Computed values

At the r2SCAN level, the Wᵢ defect in m-HfO₂ (charge +4, atom: Hf with 7 O at 2.01 to 2.34 Å and 1 W at 2.51 Å, 2.5 Å from the defect) (remark: the ground state's spin is unsure) shows a ground-state Bader charge of Hf of 2.41 e and a Δq_Bader(Hf) relative to the pristine bulk of -0.24 e.